PtSi [Pnma], randomly placed Pt vacancies, 12.0 per 100 lattice sites, or 24% of the Pt sites
functional: PBEsol
remark: the perfect host distorts too; a cell changed shape, which a film might not allow
smallest nearest-neighbour separation between platinum atoms: 2.74 Å
minimum Pt–Si nearest-neighbor distance: 2.30 Å
smallest nearest-neighbour separation between silicon atoms: 2.33 Å

AlPt [P2_13], randomly distributed substitutional Al on Pt sites, 6.2 defects per 100 lattice sites, i.e. 12% of the Pt sublattice
functional: PBEsol
smallest nearest-neighbour separation between platinum atoms: 2.86 Å
minimum Pt–Al nearest-neighbor distance: 2.48 Å
smallest nearest-neighbour separation between aluminum atoms: 2.62 Å